Within HISS, interstitial H near the a-La2O3/a-SiO2 interface (3.1 Å into the amorphous La2O3 from interface 1, bonded to 1 La + 1 O at charge +1, bonded to 3 La at charge -1) (remark: one site in one model; shallow levels aren't counted) is found to have a stable charge with the Fermi level at the VBM of amorphous La2O3 of 1 e and a stable charge with the Fermi level at the CBM of amorphous La2O3 of -1 e. An O atom (neighbours Zn at 1.91 Å (which has 4 O), Zn at 1.95 Å (5 O), In at 2.05 Å (5 O)) in a-InGaZnO (In:Ga:Zn = 2:2:1) (defect-free, quenched sample 5, rearranged to a lower form, 1 eV broadening, energy scale calibrated to ZnO's measured peak) was studied in r²SCAN with half a core hole (remark: such values missed their lab check; a learned potential made the glass), where its peak energy of the O K-edge absorption (5th of 5 peaks) equals 546.7 eV. a 6-atom Sb nanocluster on W(110) with O occupying threefold hollows in a (2×1) superstructure at 50% of a monolayer (lowest form found, unreacted with the surface) was studied in RPBE (remark: the same calculation in r2SCAN+rVV10 missed its lab check; a larger cell may hold a lower, longer shape; the flat form isn't level), where its energy to split into adsorbed clusters of 4 and 2 atoms equals -0.27 eV. A Se-for-C substitution in 4H-SiC (4H polytype, charge +1, spin 1/2, on the hexagonal site of C, about Cs symmetry, nucleus: C with 4 Si at 1.84 to 1.89 Å, 1.84 Å from the atom with the most spin, mean of 2 alike) was studied in r²SCAN on HSE06 geometries, where its net spin on the atom (in its Voronoi cell) equals 0.026 electrons. Within G0W0@ωB97X-D3(BJ)//ωB97X-D3(BJ), gaseous Mo(acac)2 (name: bis(acetylacetonato)molybdenum) (remark: not checked against measurements) is found to have a binding energy of occupied level 13 (counted from the highest, with levels of like energy grouped) of 13.0 eV, a binding energy of occupied level 14 (counted from the highest, with levels of like energy grouped) of 13.5 eV, a binding energy of occupied level 15 (counted from the highest, with levels of like energy grouped) of 13.6 eV, a binding energy of occupied level 16 (counted from the highest, with levels of like energy grouped) of 14.1 eV, a binding energy of occupied level 17 (counted from the highest, with levels of like energy grouped) of 14.1 eV and a binding energy of occupied level 18 (counted from the highest, with levels of like energy grouped) of 14.2 eV. Within r²SCAN+rVV10, the oxygen vacancy near the interface between amorphous Al2O3 and SnO(001) (2.7 Å into the SnO from interface 1, total charge +2, reaction: H in the O vacancy + H on a nearby anion → the vacancy + H2) (remark: one path at one site in one model; more than one step, with one saddle converged; only H's modes are counted, with one too many at the saddle; not checked against measurements) is found to have a zero-point correction to the forward barrier (with hydrogen) of -0.099 eV, a zero-point correction to the forward barrier (with deuterium) of -0.070 eV, a zero-point correction to the reverse barrier (with hydrogen) of -0.003 eV, a zero-point correction to the reverse barrier (with deuterium) of -0.002 eV, a zero-point correction to the reaction energy (with hydrogen) of -0.096 eV and a zero-point correction to the reaction energy (with deuterium) of -0.068 eV. Within ωB97M-V//ωB97X-D3(BJ), the gas-phase protolysis RhF6 + CH3CH(CH3)OH → Rh(CH3CH(CH3)O)F5 + HF is found to have a Eckart tunneling factor at the highest transition state (100 °C, quartet path) of 1, a Eckart tunneling factor at the highest transition state (200 °C, quartet path) of 1, a Eckart tunneling factor at the highest transition state (300 °C, quartet path) of 1 and a Eckart tunneling factor at the highest transition state (400 °C, quartet path) of 1. Within r2SCAN, substitutional N on the O site near the interface of Al2O3 on GaN(0001) (2.7 Å into the amorphous Al2O3 from interface 1, the Ga face, (0001), of GaN against Al2O3, at a site bonded to 3 Al) (remark: one site in one model; shallow levels aren't counted) is found to have a stable charge with the Fermi level at the VBM of GaN of 0.00 e and a stable charge with the Fermi level at the CBM of GaN of -1 e. Within PBEsol, a CuInP2S6-type monolayer of AgBiP2Se6 in its polar form (the polar form is taken with its dipole pointing up, in an applied vertical field D/ε0, positive upward, atoms held fixed) (remark: not checked against measurements) is found to have an out-of-plane electronic polarizability per area over ε0 (slope of the potential step against the field) of 5.60 Å. A surface O atom (bonded to H and Ga, and to Ga of the adsorbate; donating an H bond to O; 0.5 Å below the adsorbate-free surface's top heavy atom; one of 2 alike) beside the adsorbed product of the step O-H* + O-GaEt2* → (O)2GaEt* + C2H6 (earlier: GaEt3 binds at O-H and loses Et as C2H6) on hydroxylated β-Ga2O3(010) (5.8 terminal OH/nm², 5.8 bridging OH/nm²) (coverage 0.73 per nm²) was studied in HSE06 ΔSCF on r²SCAN+rVV10 geometries (remark: its lab check passed, but had no case like this; the product may have lower forms), where its core-level O 1s binding energy (from the vacuum level of the adsorbate-free surface, calibrated to one measured line) equals 536.37 eV and its core-level O 1s binding-energy shift (relative to the substrate's own line) equals 0.62 eV. Within r²SCAN+rVV10, the ligand transfer F* + Hacac → acac* + HF, which hands acac to a top Al atom (originally bonded to 5 F) on α-AlF3(11-20) (1.39 nm² cell) (remark: this method missed its lab check on barriers; a lower path may exist; the saddle may be that of another motion) is found to have an activation barrier (from the adsorbed state) of 0.90 eV, a transition-state energy (relative to the separated reactants) of -1.58 eV and a reverse barrier (from the adsorbed products) of 0.95 eV. A P-for-Te substitution in Mg3CdTe4 (P-43m) (an ordered alloy) was studied in DD-RSH-CAM (remark: a charge may not be stable; this method missed its lab check), where its highest stable charge equals 3 e. AlP (F-43m) with a substitutional magnesium concentration of 1.5×10²¹ cm⁻³ (6.25% of the aluminum sublattice) (periodic array of neutral dopants, at the undoped r2SCAN lattice, no spin-orbit coupling) was studied in r2SCAN (remark: not checked against measurements), where its band velocity relative to the undoped band's (corrected for the array's band folding, at the Fermi surface) equals 0.91, its spectral weight kept by the unfolded band (at the Fermi surface) equals 71 %, its share of the band on Mg (at the Fermi surface) equals 1.7 % and its share of the band on the replaced atom before doping (at the Fermi surface) equals 1.1 %. Within r2SCAN, a Zn atom (with a share of the trapped electrons; neighbours O at 1.88, 2.04 and 2.27 Å; nearest metal In at 2.80 Å; 1.6 Å from the defect) at an O vacancy with one H 2.6 Å away (charge -1; as H on metal; the missing O was bonded to 2 In and 2 Zn; the metals nearest to the vacant site are Zn at 1.6 Å, In at 1.9 Å, In at 2.1 Å, Zn at 2.5 Å and Zn at 3.5 Å) in a-InGaZnO (In:Ga:Zn = 2:1:1) (remark: a learned potential made the glass; metals trap two of the electrons, and in HSE06 such forms are almost never as stable as charge +1) is found to have a gain of s electrons in the atom's sphere (relative to the same atom without the defect) of 0.08. F diffusion along the coincidence interface of Ru(0001) with Ti-terminated TiN(111) (matched at 16:13 surface cells, rotated by 13.9°, TiN strained by 0.3% and 0.3%) was studied in RPBE (remark: the same calculation in r2SCAN missed its lab check; an idealized interface), where its segregation energy from its most stable site in bulk Ru (negative if bound) equals -3.23 eV. Within PBE0-D3(BJ)/SMD//B3LYP-D4, the aqueous cleavage of the Sc-O bond of ScCl2(H2O)-OSc(OH)2(H2O) (a cluster model of Sc2O3) by H3PO4 (3 further explicit waters, etchant at 1 mol/L, a path on which the metal first binds the new group) (remark: this method missed its lab check; includes the metal's uptake of water; the metal may hold too few waters; forms with a further bridge, which can be much lower, were left out) is found to have a Gibbs energy of the reactant complex relative to the separated reactants (25 °C) of -101.4 kJ/mol, a Gibbs energy of the first transition state relative to the separated reactants (Sc-O forms, 25 °C) of -88.5 kJ/mol, a Gibbs energy of the first intermediate relative to the separated reactants (with the bond whole and a new group other than water on the metal, 25 °C) of -139.6 kJ/mol, a Gibbs energy of the second intermediate relative to the separated reactants (with the bond whole and a new group other than water on the metal, 25 °C) of -111.2 kJ/mol, a Gibbs energy of the third transition state relative to the separated reactants (Sc-O breaks, 25 °C) of -101.3 kJ/mol and a Gibbs energy of the product complex relative to the separated reactants (25 °C) of -117.2 kJ/mol.